RPBE on r2SCAN geometries predicts that dissolved Zn in NiAl (space group Pm-3m) (rich limits set by the pure elements or spontaneous vacancies, ignoring other compounds) (remark: the same calculation in r2SCAN missed its lab check; this route is in doubt) has an equilibrium activation energy of diffusion by Ni vacancies, from its most stable site (Ni-rich) of 5.32 eV, an equilibrium activation energy of diffusion by Al vacancies, from its most stable site (Ni-rich) of 2.53 eV, an equilibrium activation energy of diffusion by Ni vacancies, from its most stable site (Al-rich) of 2.41 eV and an equilibrium activation energy of diffusion by Al vacancies, from its most stable site (Al-rich) of 3.78 eV.